Computed values

r2SCAN+rVV10 predicts that monoclinic Ni(IO3)2·4H2O (P21/c, No. 14) has an elastic constant (C44) of 17.7 GPa, an elastic constant (C55) of 15.3 GPa, an elastic constant (C66) of 23.6 GPa, an elastic constant (C15) of -0.2 GPa, an elastic constant (C25) of -2.7 GPa and an elastic constant (C35) of -5.4 GPa.